Calculated properties

At the r2SCAN+rVV10 level, the etch step (*Si)2(*SiCl)GeCl + HCl(g) → (*Si)(*SiCl)GeCl2 + *SiH (HCl breaking the Ge-Si back bond) on (2×1)-reconstructed Si0.5Ge0.5(100) surface with each dimer atom terminated by one chlorine atom (site: Ge, initial bonds: Cl 2.16 Å, Si 2.40 Å, Si 2.41 Å, Si 2.46 Å, bond broken: 2.41 Å, cell area: 1.22 nm²) (remark: one random arrangement of the alloy) shows a change in the cell's outward dipole (at the transition state, from the surface before the step) of 0.00 e Å, a Hirshfeld charge of the reacting Si atom (at the transition state) of -0.04 e, a Hirshfeld charge of the reacting Ge atom (at the transition state) of 0.17 e, a Hirshfeld charge of the reacting Cl atom (at the transition state) of -0.01 e, a Hirshfeld charge of the reacting H atom (at the transition state) of 0.01 e and a change in the cell's outward dipole (with the products adsorbed, from the surface before the step) of -0.04 e Å.

According to r2SCAN+rVV10, the etch step (*Ge)(*GeH)2GeH → the surface without it + GeH2(g) (GeH2 leaving, with its neighbour's H) on H/Ge(110) at a coverage of one H on every top-layer Ge atom (1.36 nm² surface cell) (remark: for the first to leave a perfect terrace) has a change in the cell's outward dipole (after the step, with any gaseous product gone, from the surface before the step) of -0.05 e Å.